Simulation summary

inward diffusion of N at the Ir(111) surface (the most weakly bound atom of an adsorbed layer of 5.2 N atoms/nm² (3 per cell), with the others left on the surface, from its most stable site on the surface to that up to 2.15 Å deep) was studied in RPBE on rescaled rev-vdW-DF2 geometries (remark: not checked against measurements; metastable, as a structure with two adatoms bonded lies lower), where its overall barrier (without zero-point energy) equals 2.27 eV.
The reaction SiH4(g) + Cl* → SiH3* + HCl(g) (exchange with a surface group; the two bonds swap partners) at a surface Si atom on Cl-covered Si(001)-2×1 (2.36 nm² cell) was studied in ωB97M-V//r2SCAN+rVV10 (remark: not checked against measurements; includes a rearrangement after desorption; other bonds change too), where its overall barrier (largest rise from any state to a later one, desorption included) equals 2.02 eV.
Within rev-vdW-DF2//r2SCAN+rVV10, the etch step *Hf + *NH2 + HF(g) + H2O(g) → *Hf-F + H2O(g) + NH3(g) (HF turning NH2 into NH3, with H2O as the proton's relay) on aminated m-HfO2(001) with 3.8 bridging NH2 and 3.8 bridging OH per nm² (1.06 nm² supercell) (remark: not checked against measurements; a better way to the gas may need less; the surface is metastable, as it has a lower form) is found to have an overall barrier (largest rise from any state to a later one, desorption included) of 1.62 eV.
The reaction O-H* + Sn(tBu)(NMe2)3 → O-Sn(tBu)(NMe2)2* + HNMe2 (first ligand exchange) on α-cristobalite SiO2(101) terminated by 4.9 non-geminal single silanol groups per nm² (1.63 nm² supercell) was studied in RPBE//r2SCAN+rVV10 (remark: r2SCAN+rVV10 missed its lab check on barriers; no saddle was found; the barrier from the intact adsorbed state is unknown), where its overall barrier (largest rise from any state to a later one, desorption included) equals 0.05 eV.